In-Ga-Zn oxide (amorphous, 3:1:2 metal atomic ratio), In atom (neighbours O at 2.04, 2.08, 2.18, 2.22 and 2.28 Å; nearest metal Zn at 3.14 Å; 2.27 Å from the defect) at an O vacancy (charge +2; the missing O was bonded to 4 In; nearest metals In at 2.3 Å, In at 2.4 Å, In at 2.5 Å, In at 2.6 Å and Ga at 3.5 Å) by HSE06 ΔSCF on r²SCAN geometries (remark: not checked against measurements; a learned potential made the glass; without the cell's charged background, about 0.2 eV higher per unit of positive charge) -> core-level In 3d binding-energy shift (relative to its element's mean in the defect-free film) 0.62 eV
amorphous ternary oxide containing indium and gallium in a mole ratio of 1 to 1, In atom (neighbours O at 2.07, 2.08, 2.09 and 2.31 Å; H at 1.83 Å; nearest metal In at 3.28 Å; 1.83 Å from the defect) at an O vacancy holding one H (charge -1; as H on metal; the missing O was bonded to 3 In and 1 Ga; nearest metals Ga at 1.7 Å, In at 2.0 Å, In at 2.4 Å, In at 2.7 Å and In at 2.9 Å) by LAK ΔSCF on r²SCAN geometries (remark: not checked against measurements; a learned potential made the glass; the structure isn't a minimum in HSE06; it may ionize in a larger cell; metals trap two of the electrons, and in HSE06 such forms are almost never as stable as charge +1; without the cell's charged background, about 0.2 eV higher per unit of positive charge) -> core-level In 3d binding-energy shift (relative to its element's mean in the defect-free film) -0.14 eV